When the band of the skeletal bend at CH bonded to two C and Hf (the lower in wavenumber of 2 such; 2 modes per cell) at the reacting site before the step O-Hf(C5H5)(NMe2)2* → O-HfH(C5H5)(NMe2)* + MeN=CH2 (earlier: HfCp(NMe2)3 binds at O-H and loses NMe2 as HNMe2) on (101)-oriented alpha-cristobalite SiO2 with 4.9 Q3 Si-OH surface sites per nm² (1.6 nm² supercell) is calculated with GGA-PBEsol (remark: not checked against measurements), the I_IR per cell (E ⊥ surface) is 0.3 km/mol. When a Zn atom (bonded to 4 O; 3.62 Å from the defect) (the higher in coupling of 2 such) at interstitial H (charge +1; as a hydroxyl; nearest metals Zn at 2.2 Å, Zn at 2.4 Å, Zn at 2.4 Å, Ga at 2.6 Å and Zn at 2.8 Å) in amorphous indium gallium zinc oxide with an atomic ratio of In:Ga:Zn = 1:3:6 is calculated with HSE06 on r2SCAN geometries (remark: such values missed their lab check; a learned potential made the glass; includes a lasting rearrangement of the glass), the ⁶⁷Zn C_Q is 31.8 MHz. We ran r2SCAN+rVV10 on a C atom (in C6MoO6; bonded to O and Mo; 4.0 Å above the adsorbate-free surface's top heavy atom) of reacted Mo(CO)6 (turned into C6H2MoNO6 (with NH2 from the slab, on Si)) on amorphous Si3N4 with NH2 and NH surface densities of 4.3 and 4.3 nm⁻², respectively (coverage 0.86 × 10¹⁴ cm⁻²) (remark: one small patch, and a learned potential made the glass; the surface is metastable, as it has a lower form; other products may be lower) and found that its C-O bond distance is 1.15 Å and its C-Mo bond distance is 2.04 Å. When CH2CH(CH)O adsorbed on the Pt(111) surface is calculated with r2SCAN+rVV10//rev-vdW-DF2 (remark: the same calculation in rev-vdW-DF2 missed its lab check; some starts fell apart, so it may be short-lived), the energy of formation from CH4(g), H2O(g) and H2(g) is 4.14 eV. When the V–Sr pair (neutral atoms, isolated) (lowest potential curve found, separated-atom asymptote set to zero) is calculated with scalar-relativistic LDA (remark: not checked against measurements), the pair potential V(r) at r = 1.2 Å is 49.17 eV, the pair potential V(r) at r = 1.3 Å is 31.46 eV, the pair potential V(r) at r = 1.4 Å is 19.95 eV, the pair potential V(r) at r = 1.5 Å is 12.44 eV, the pair potential V(r) at r = 1.6 Å is 7.606 eV and the pair potential V(r) at r = 1.8 Å is 2.404 eV. We ran r²SCAN on Gd-substituted Pbca Hf0.5Zr0.5O2 (antipolar orthorhombic), Gd/(all cations) = 6.25%, compensating O vacancy site fraction = 1.56% (lattice-matched to the polar phase's (111) plane under +3% biaxial strain, own minimum-energy orientation, cation disorder from a single Hf15Zr15Gd2O63 SQS) (remark: not checked against measurements) and found that its min(a_pc, b_pc, c_pc) is 5.143 Å, its intermediate pseudocubic lattice parameter is 5.146 Å and its largest pseudocubic lattice parameter is 5.323 Å. We ran LDA on polar orthorhombic (Pca21) Hf0.5Zr0.5O2 with Ce on 6.25% of the cation sites (clamped to the polar phase's (111) plane at -2% biaxial strain, in its own lowest orientation, one quasi-random Hf15Zr15Ce2O64 cell) (remark: not checked against measurements) and found that its total energy relative to the ferroelectric orthorhombic (Pca2_1) film is -0.3 meV per formula unit. When gaseous Rh(CO)(PMe3)⁺ (singlet, cation of: carbonyl(trimethylphosphine)rhodium) is calculated with PBE0-D3(BJ)//ωB97X-D3(BJ), the relative electronic energy of the triplet (singlet = 0) is 0.57 eV. We ran r²SCAN on N_i in wurtzite gallium mononitride (space group No. 186) (M_tot = 2 μ_B at q = +1, M_tot = 1 μ_B at q = 0) (remark: such energies were too low in their lab check) and found that its E_em^vert (e⁻ capture, initial q = +1) is 0.07 eV, its vertical optical ionization energy, electron to the conduction band, initial charge state 0 is 1.83 eV, its vertical optical emission energy, defect to valence band, charge 0 before capture is 0.53 eV and its vertical valence-band-to-defect transition energy, initial charge +1 is 2.30 eV. We ran RPBE on W_Ni in dinickel silicide (Ni2Si) (space group No. 62) (Ni site, Wyckoff 4c, nearest neighbor Si, d_NN = 2.32 Å) (remark: not checked against measurements) and found that its formation energy above that of the most favorable W site, at the Ni-rich extreme where the formation energy of a native defect falls to zero is 0.16 eV, its formation energy above that of the most favorable W site, at the Si-rich extreme where the formation energy of a native defect falls to zero is 0.00 eV and its formation energy above that of the most favorable W site, for chemical potentials at the middle of their allowed range is 0.00 eV. When nickel replacing ruthenium at a Σ5 (310)[001] symmetrical tilt boundary in CsCl-structured RuAl (solute coverage 1.18 atoms/nm²) is calculated with PBEsol + Landauer transport (remark: the same calculation in r2SCAN missed its lab check on pure metals' clean boundaries; the solute hardly binds there; the solute's site lies off the boundary plane; may not be converged), the impurity-induced excess boundary resistance (resistance × area) is 0.19 fΩ m², the resistance-area product is 2.43 fΩ m², the average probability of electron reflection is 76.1 % and the Landauer conductance per unit cross-sectional area is 0.3131 ×10¹⁵ S/m². We ran GGA-PBEsol on rutile-structured TiO2 with 2 scandium substituted for titanium and 1 missing oxygen atom per 8 formula units (lowest arrangement found, (110) film clamped to the lattice of IrO2, space group Imm2, the ideal rutile cell's axes a ≤ b, single domain at 0 K and fixed strain) (remark: the same calculation in r2SCAN+rVV10 missed its lab check; for one orientation of the dopants; undoped rutile TiO2 comes out much too soft) and found that its secant permittivity along the film normal between ±1 MV/cm is 19.0, its through-thickness polarization induced by a 1 MV/cm field (polarity with the weaker response) is 1.57 μC/cm2 and its energy-storage density W at 1 MV/cm normal to the film in the stiffer sense is 0.78 J/cm³. When the reaction CH2OH* → CHOH* + H* on Si-terminated C49-TiSi2(021) (axes a < c < b) is calculated with optB88-vdW//rev-vdW-DF2 (remark: not checked against measurements), the energy of reaction with all species adsorbed separately is 0.62 eV. We ran rev-vdW-DF2 on the conversion of surface-bound CO to surface C and surface O on ruthenium (0001) already carrying 5.9 CO per square nanometre (1.02 nm² surface supercell) and found that its C–O distance in the transition state, breaking bond is 1.79 Å, its modulus of the imaginary harmonic frequency of the transition structure on a rigid slab is 473 cm^-1, its total net Bader charge of the adsorbed species in the TS geometry is -1.07 e and its ZPE(TS) − ZPE(reactant state) is -0.08 eV. We ran HSE06 ΔSCF on r2SCAN geometries on an In atom (with a share of the trapped electrons; neighbours O at 2.21, 2.26, 2.31 and 2.65 Å; nearest metal Zn at 2.97 Å; 2.1 Å from the defect) at an O vacancy holding one H (charge -1; as H on metal; the missing O was bonded to 1 In, 1 Ga and 1 Zn; nearest metals Ga at 2.0 Å, In at 2.1 Å, Zn at 2.4 Å, In at 3.2 Å and Zn at 3.5 Å) in amorphous In-Ga-Zn oxide (In:Ga:Zn = 1:1:4) (remark: not checked against measurements; a learned potential made the glass; it may ionize in a larger cell; metals trap two of the electrons, and in HSE06 such forms are almost never as stable as charge +1; without the cell's charged background, about 0.2 eV higher per unit of positive charge) and found that its In 3d binding energy relative to the average for indium in the defect-free film is -1.16 eV. When the Σ65 (810)[001] symmetric tilt grain boundary in fcc Cu is calculated with LAK + Landauer transport (remark: the same calculation in r2SCAN missed its lab check; a lower structure may exist; may depend on the cell's size), the resistance-area product is 0.0810 fΩ m², the average probability of electron reflection is 8.28 % and the Landauer conductance per unit cross-sectional area is 1.023 ×10¹⁵ S/m². When Cd (single atom) / free-standing 1L h-BN with tetravacancy (1 B + 3 adjacent atoms missing) is calculated with RPBE on r2SCAN+rVV10 geometries (remark: the same calculation in r2SCAN+rVV10 missed its lab check), the binding energy at the most stable site, relative to the free atom (positive = bound) is -0.19 eV, the transition-state energy for penetration relative to the free atom is 3.40 eV, the energy of the most strongly bound site measured from the adatom state on the pristine sheet is 0.07 eV and the energy at the top of the pass-through path measured from the adatom state on the pristine monolayer is 3.28 eV. We ran r²SCAN on bcc molybdenum with its (100) face coated by a thin layer of melt-quenched TaN (surface cell of 159 Å², layer of 44 atoms/nm², ensemble average over 2 samples) (remark: not checked against measurements; a learned potential made the layer; the bare face reconstructs in this cell) and found that its k∥-conserving fraction of electron reflection is 0.45 and its electron band-switching probability on reflection is 0.37. We ran rev-vdW-DF2//r2SCAN+rVV10 on the reaction H2(g) + Cl* → H* + HCl(g) (exchange with a surface group; the two bonds swap partners) at a surface Ge atom next to Si on Si(001)-(2×1)-Cl surface (surface cell area 2.36 nm²) (remark: not checked against measurements; other bonds change too) and found that its net reaction energy including product desorption, from separated reactants to separated products is 0.56 eV, its reaction energy ΔE, separated reactants → adsorbed products (before desorption) is 0.42 eV and its desorption energy of the volatile product is 0.15 eV. When substitutional Be solute on the In site at a coherent (111) twin boundary in indium monoarsenide (InAs) (space group No. 216) (rotation twin, q = -1) is calculated with PBEsol on r2SCAN geometries (remark: not checked against measurements), the dopant segregation energy at the site closest to the fault plane, taken from the side of the polar fault with the lower dopant energy, negative values meaning segregation is favored is 0.036 eV and the minimum segregation energy over sites near the planar fault, for the side of the polar fault on which the defect has the lower energy, negative if bound to the fault is 0.001 eV. When Y in place of Hf at the 180° domain wall on (110) in polar orthorhombic (Pca21) Hf0.5Zr0.5O2 (with the tetragonal pattern reversed and the polar layers in register, cations ordered in planes that alternate along c, charge -1, defect at (0.5, 0.5, 0) of the non-polar parent's cell, one defect per 74 Å² of wall, wall moving with oxygen crossing the cation plane) is calculated with r2SCAN on r2SCAN+rVV10 geometries (remark: not checked against measurements; depends on the cell's width; uncorrected for its images' field, which can attract the wall), the activation energy of the single wall step that crosses the defect, taken in the easier direction is 0.219 eV, the energy barrier for the domain wall to step through the defect in the harder direction is 0.375 eV, the overall activation energy for the domain wall to cross the defect, easier direction is 0.379 eV and the ΔE_barrier for the DW to pass the defect, overall, harder direction is 0.386 eV. When the reaction SiN(C(CH3)(NCH3))(CH3)* → Me-amd* + Si* on Sc/Si-terminated ScSi(010) (axes c < a < b) (Me-amd: N,N'-dimethylacetamidinate) is calculated with RPBE//rev-vdW-DF2 (remark: not checked against measurements; the program warned about an electronic state), the energy of reaction with all species adsorbed separately is -1.38 eV. When Nb3P (space group P42/n) is calculated with rev-vdW-DF2 (remark: not checked against measurements), the ΔE_f (from solid Nb and black phosphorus) is -0.66 eV per atom. When a freestanding (-111)-oriented monoclinic Hf0.5Zr0.5O2 (P21/c) thin film with a thickness of 5 cation layers (ordering: alternating Hf/Zr planes, in-plane lattice: relaxed, areas: as cut, adsorbates: none) is calculated with one-shot HSE06 on r2SCAN+rVV10 orbitals and geometries (remark: this method missed its lab check; the k-mesh can miss a band edge), the ionisation potential from the bulk valence band maximum averaged over the two faces is 7.94 eV. When 2H-MoS2 (P63/mmc) with Ta on 12.5% of the Mo sites (2.3×10²¹ cm⁻³) (bulk layered crystal, periodic array of neutral dopants, at the undoped r2SCAN+rVV10 lattice, no spin-orbit coupling) is calculated with HSE06 on r2SCAN+rVV10 geometries (remark: this method missed its lab check), the calculated doping-induced band gap change between the host-like band edges is -0.210 eV. When aq. HO2⁻ oxidation of SiH2F-GeH3 (Si-Ge bond, cluster model for SiGe) (microsolvated by 3 additional H2O, c(etchant) = 1 mol/L, oxidation in multiple steps) is calculated with B3LYP-D4/C-PCM (remark: this method missed its lab check; another path, with a much lower barrier, may be taken instead; ωB97M-V's barriers for Ge and SiGe are far above those from measured etch rates), the increase in Gibbs energy at 25 °C across the pair of points setting the barrier in ωB97M-V is 22.2 kJ/mol. We ran HSE06 on r2SCAN geometries on an In atom (bonded to 6 O; 3.93 Å from the defect) at an O vacancy holding one H (charge -1; as H on metal; the missing O was bonded to 2 In and 1 Ga; nearest metals Ga at 1.8 Å, In at 2.2 Å, In at 2.4 Å, Ga at 3.4 Å and Zn at 3.5 Å) in amorphous indium gallium zinc oxide with an atomic ratio of In:Ga:Zn = 3:1:2 (remark: such values missed their lab check, which had only other elements; a learned potential made the glass; it may ionize in a larger cell; metals trap two of the electrons, and in HSE06 such forms are almost never as stable as charge +1; the sign means little, as η is near 1) and found that its QCC C_Q for In-115 is -272 MHz. We ran HSE06-D3(BJ)//r2SCAN+rVV10 on the reaction TiCl4 → TiCl3* + Cl* on amorphous TiO2 with 4.1×10¹⁴ OH/cm² (1.46 nm² surface unit cell) (remark: r2SCAN+rVV10 missed its lab check on barriers; one patch of a glass that a learned potential made) and found that its energy of the transition state with respect to the separated reactants is -1.10 eV. We ran HSE on V_O near the a-SiO2/a-InGaZnO4 interface, model 2 (1.8 angstroms inside the SiO2 (amorphous) from interface 2) (remark: one site in one model; a metastable level; this method missed its lab check) and found that its E_t − E_v (+1/0), a-InGaZnO4 is 2.20 eV. We ran ωB97X-D3(BJ) on gaseous CF3NO (name: trifluoronitrosomethane) and found that its Hirshfeld partial charge on each fluorine atom is -0.07 e, its Hirshfeld charge on C is 0.24 e, its Hirshfeld charge on N is 0.02 e and its Hirshfeld charge on O is -0.06 e. When the gas-phase reaction NbCl5 + H2O → NbCl4(OH) + HCl is calculated with ωB97M-V//PBE0-D3(BJ) (remark: not checked against measurements; the barrier from the reactants' complex may be much higher), the one-step enthalpic barrier at 298 K, measured from the isolated reactants is 12.2 kJ/mol, the ΔG^‡ at 298 K, 1 bar for one step, referenced to isolated reactants is 54 kJ/mol, the ΔG^‡ at 500 K, 1 bar for one step, referenced to isolated reactants is 83 kJ/mol and the ΔG^‡ at 700 K, 1 bar for one step, referenced to isolated reactants is 111 kJ/mol. We ran r2SCAN + harmonic transition-state theory on a Si3≡Si• dangling bond near the SiO2/Si(001) interface (0.7 Å into the Si from interface 2, total charge +1, reaction: Si-H + H in a bond of the channel → bare Si + H2) (remark: one path at one site in one model; only H's modes are counted; no tunnelling; the same calculation in HSE06 missed its lab check) and found that its kinetic isotope effect on the reverse rate constant, k_H/k_D, at 125 °C is 2.4 and its kinetic isotope effect on the reverse rate constant, k_H/k_D, at 400 °C is 2.2.